Calculated properties

Task: estimate the DD-r2SCAN result for the Mo_i defect in m-HfO2 (most stable geometry for each charge state) (remark: the supercell may bias an open shell's anisotropy; not checked against measurements).
Answer: gradient of formation energy against tensile biaxial strain, (001) plane, charge +2, p-type limit (E_F at VBM) -77 meV/% and strain coefficient of the formation energy for uniaxial stress along [100], tension positive, charge state q = +2, E_F = VBM 62 meV/%